Q: What does DFT-HSE06 give for tetragonal NaIn<sub>5</sub>Te<sub>8</sub> (sodium indium telluride) (I-4m2, no. 119)?
A: The computed band gap is 0.83 eV.

Task: estimate the HSE06+D3 result for tetragonal Sn(BF<sub>4</sub>)<sub>2</sub> (I-4, no. 82).
Answer: computed band gap 6.86 eV

Q: What does r2SCANh give for trigonal Nb<sub>2</sub>V<sub>4</sub>O<sub>9</sub> (niobium vanadium oxide) (P-3c1, no. 165)?
A: The computed band gap is 1.29 eV.

Task: estimate the DFT-HSE06 result for monoclinic WSb<sub>2</sub>O<sub>8</sub> (Pc, no. 7).
Answer: computed band gap 2.88 eV

Q: What does DFT-r2SCAN give for hexagonal Cu<sub>3</sub>In intermetallic (P6<sub>3</sub>/mmc, no. 194)?
A: The computed band gap is 0.00 eV.

Task: estimate the DFT-HSE06 result for triclinic (NO)(CO<sub>2</sub>)(BF<sub>4</sub>) (P-1, no. 2).
Answer: computed band gap 4.06 eV

Task: estimate the DD-r2SCANH result for orthorhombic ScAlO<sub>3</sub> (scandium aluminum oxide) (Pna2<sub>1</sub>, no. 33).
Answer: computed band gap 7.83 eV

Task: estimate the GW (G0W0@r2SCAN) result for monoclinic BaC<sub>2</sub>O<sub>5</sub> (Pc, no. 7) (start: r²SCAN).
Answer: computed band gap 9.15 eV

Task: estimate the DFT-HSE06 result for hexagonal Al<sub>3</sub>BC (P6<sub>3</sub>cm, no. 185).
Answer: computed band gap 1.04 eV

Task: estimate the DFT-r2SCAN result for LaAlN2 (Pbca) (no spin).
Answer: computed band gap 2.34 eV

Task: estimate the DFT-HSE06 result for rhombohedral BaCaCd<sub>2</sub>Sn<sub>2</sub>P<sub>4</sub> (R3m, no. 160).
Answer: computed band gap 0.41 eV

Q: What does DFT-HSE06 give for Ta3O6(BO3) (Imma)?
A: The computed band gap is 4.00 eV.

Task: estimate the DFT-HSE06 result for cubic NaBiTe<sub>2</sub> (sodium bismuth telluride) (Fd-3m, no. 227).
Answer: computed band gap 1.77 eV

Q: What does DFT-HSE06 give for rhombohedral LaPaO<sub>4</sub> (lanthanum protactinium oxide) (R-3m, no. 166)?
A: The computed band gap is 5.04 eV.

Task: estimate the DFT-HSE06 result for Li<sub>6</sub>RbSbO<sub>6</sub> (R-3m, rhombohedral).
Answer: computed band gap 5.21 eV

Task: estimate the r2SCAN+U result for triclinic CdVO<sub>3</sub> (cadmium vanadium oxide) (P-1, no. 2).
Answer: computed band gap 1.08 eV

Q: What does DFT-HSE06 give for Ag2CdSnSe4 (Pmn21)?
A: The computed band gap is 0.79 eV.

Task: estimate the r2SCAN+rVV10 result for tetragonal Be<sub>2</sub>AsI (I-42d, no. 122).
Answer: computed band gap 2.13 eV

Task: estimate the DD-r2SCANH with spin-orbit coupling result for monoclinic Ba(IO<sub>3</sub>)<sub>2</sub> (Cc, no. 9).
Answer: computed band gap 6.41 eV

Task: estimate the DFT-HSE06 result for Ta2Ru4ZnSn (P4/mmm).
Answer: computed band gap 0.18 eV

Q: What does HSE06 with spin-orbit coupling give for rhombohedral Cs<sub>4</sub>MgBi<sub>2</sub> intermetallic (R-3m, no. 166)?
A: The computed band gap is 0.57 eV.

Task: estimate the DFT-HSE06 result for triclinic Tl<sub>2</sub>MgNiAl<sub>4</sub>F<sub>18</sub> (P-1, no. 2).
Answer: computed band gap 5.32 eV

Task: estimate the DFT-r2SCAN result for monoclinic Rb<sub>2</sub>Si<sub>2</sub>O<sub>5</sub> (P2<sub>1</sub>/c, no. 14).
Answer: computed band gap 4.94 eV

Q: What does DFT-HSE06 give for rhombohedral Bi<sub>2</sub>O<sub>3</sub> (bismuth oxide) (R-3c, no. 167)?
A: The computed band gap is 3.44 eV.
Experiment gives Bi2O3 (α, monoclinic, P21/c) a band gap of 2.85 eV.